Calculated properties

With GGA-PBEsol, we obtain for the (100) surface of VCoB2 (I-4m2) (4.4 Å film) an average nearest-neighbour interatomic distance of 1.925 angstrom, a slab thickness between the outermost nuclei of 2.848 angstrom and a smallest interatomic separation of 1.739 angstrom. With GGA-PBEsol, we obtain for a cadmium substitutional on silver (CdAg) (site 1 of 2) in orthorhombic Sn2Cu3Ag3 (No. 25) (-0.75% biaxial strain in the (100) plane (indexed on the ordered cell), 16.7% Cd doping) an electronic density of states near the Fermi level (within about 0.4 eV) of 0.249 states/eV per atom. With PET-OMAD-S (machine-learned potential), we obtain for monoclinic Al4MoTi (No. 12) a G_VRH of 79.16 GPa and a VRH-averaged elastic modulus E of 195.6 GPa. With GGA-PBE, we obtain for the monoclinic SnCuAg2 (010) surface (No. 11) (film 6.8 angstroms in thickness) an electronic density of states near the Fermi level (within about 0.2 eV) of 0.354 states/eV per atom. With PET-OMat-S (machine-learned potential), we obtain for MnFe3 (R-3m) a volume per atom of 10.7 Å^3/atom. With revPBE, we obtain for neutral antisite sulfur on the tungsten sublattice (SW) in a sheet of WSSe (calculated in a cell of 36 atoms) (remark: doubtful) a M_tot per cell of 0.494 Bohr magnetons and a largest atomic spin magnetic moment of 0.034 Bohr magnetons. With DFT-LDA, we obtain for neutral antisite selenium on the tellurium sublattice (SeTe) (next to 1 Se and 1 Te) in monoclinic TeSe (No. 3) (24-atom supercell, Se-rich conditions) a formation energy of 0.03 eV. With r²SCAN, we obtain for the rhombohedral CoMnV2Sb2 (11-20) surface (No. 160) (film 8.3 angstroms in thickness) (remark: doubtful) an electron affinity of 4.25 eV. Calculations on As substituting for O (next to 2 Pb) in Ba2ZrPbO6 (P4/mmm) (1 in 24) with GGA-PBE yield a lattice parameter a of 6.065 angstrom, a c-axis length of 4.445 angstrom, an average distance from the impurity site to the 2 nearest atoms of 2.446 angstrom and a volume change per atom of 4.344 %. Calculations on the anatase HfO2 (001) surface (No. 141) (film 10.5 angstroms in thickness) with GGA-PBEsol yield an average nearest-neighbour interatomic distance of 2.057 angstrom, a slab thickness between the outermost nuclei of 8.867 angstrom and a smallest interatomic separation of 2.050 angstrom. Calculations on the (100) surface of Nb2Mo3 (C2/m) (6.5 Å film) with GGA-PBEsol yield a work function φ of 4.13 eV. With r²SCAN, we obtain for alpha-Zr (P63/mmc) an electronic density of states near the Fermi level (within about 0.2 eV) of 0.853 states/eV per atom and an average electron speed at the Fermi level of 3.376 10⁵ m/s. Calculations on the neutral hydrogen interstitial (H(i)) in cubic CaLi2 (No. 227) (calculated in a cell of 24 atoms) with GGA-PBEsol yield a maximum change in position of a host atom of 0.145 angstrom. With GGA-PBE, we obtain for neutral antisite antimony on the gallium sublattice (SbGa) in tetragonal AlGaIn2Sb4 (No. 115) (calculated in a cell of 32 atoms) an average outward movement of the atoms coordinating the defect site of 0.222 angstrom and a maximum change in position of a host atom of 0.225 angstrom. Calculations on NbS2 (P63/mmc) with DFT-LDA (remark: doubtful: it includes the strain energy of another functional's geometry) yield a formation enthalpy of -1.25 eV atom⁻¹. In the lab, NbS2 (phase not stated) shows a formation enthalpy of -356 kJ/mol (298.15 K). Calculations on monoclinic Ru2GeSi (No. 4) with GGA-PBEsol yield a B0 of 212 GPa. Calculations on Mg6CdHgF16 (C2/m) with HSE06@PBE yield a computed bandgap energy of 5.48 eV. Calculations on the orthorhombic MnMo (010) surface (No. 65) (film 8.5 angstroms in thickness) with GGA-PBEsol yield a magnetization M of 0.77 μ_B/atom. Calculations on monoclinic Nb3CN2 (No. 12) with GGA-PBEsol yield a lattice parameter a of 10.35 angstrom, a unit-cell edge length b of 3.109 angstrom, a c-axis length of 8.823 angstrom, a density ρ of 8.238 g/cm^3, an average nearest-neighbour interatomic distance of 2.177 angstrom and a β (conventional cell) of 115.1 °. With PET-MAD-S 1.6 (machine-learned potential), we obtain for the tetragonal AlGaN2 (110) surface (No. 123) (film 8.3 angstroms in thickness) a surface energy per unit area of 1.27 J/m^2. With GGA-PBEsol, we obtain for rhombohedral GaAlIn2S6 (No. 146) a volume per atom of 19.6 Å^3/atom. Calculations on a neutral sulfur vacancy (VS) (site 1 of 2) in monoclinic Pb5S3Se2 (No. 12) (calculated in a cell of 30 atoms) with r²SCAN (remark: doubtful) yield a computed largest eigenvalue gap in the neighborhood of the Fermi level of 0.435 eV. Calculations on the trigonal Te (0001) surface (No. 152) (film 6.0 angstroms in thickness) with SCAN yield an electron affinity of 5.30 eV. Experiment gives Te (P3121) an electron affinity of 4.6 eV. Calculations on neutral antisite zinc on the hafnium sublattice (ZnHf) in tetragonal HfZnCu2S4 (No. 82) (32-atom supercell, elemental reference states) with GGA-PBEsol yield a formation energy of 2.85 eV.